We ran DFT (PBEsol) on the Fe_C defect in 3C-carborundum (charge state +1, 1 unpaired electron, off-center Fe, resembling a vacancy-interstitial pair) (remark: from a small supercell, whose images affect the defect strongly; rough, as it relaxed to another structure than r2SCAN's; that move may be an artifact of one k-point; sensitive to a small gap between the defect's levels) and found that its Fe–C stretching force constant for the nearest C among the neighbors of Fe and of its initial site is 9.1 eV/Å², its Fe–C stretching force constant for the 2nd to 3rd nearest C atoms among the neighbors of Fe and of its initial site is 7.9 eV/Å², its Fe–Si stretching force constant for the 3 nearest Si atoms among the neighbors of Fe and of its initial site is 9.2 eV/Å², its Fe–Si stretching force constant for the 4th to 5th nearest Si among the neighbors of Fe and of its initial site is 4.7 eV/Å², its Fe–Si stretching force constant for the 6th nearest Si among the neighbors of Fe and of its initial site is 3.4 eV/Å² and its Fe–Si stretching force constant for the 7th nearest Si among the neighbors of Fe and of its initial site is 0.5 eV/Å².

We ran DFT (PBEsol) on the Fe_i defect in diamond (carbon) (defect charge -1, spin magnetic moment 1 μB) (remark: rough, as its spin state depends on the k-points; sensitive to a small gap between the defect's levels) and found that its Fe–C stretching force constant for the nearest C atom is 33.9 eV/Å², its Fe–C stretching force constant for the 2nd to 4th nearest C atoms is 19.3 eV/Å², its bond-stretching force constant k between Fe and its 5th closest C atom is 20.5 eV/Å², its bond-stretching force constant k between Fe and its 6th through 7th closest C atoms is 22.1 eV/Å² and its bond-stretching force constant k between Fe and its 8th through 9th closest C atoms is 7.5 eV/Å².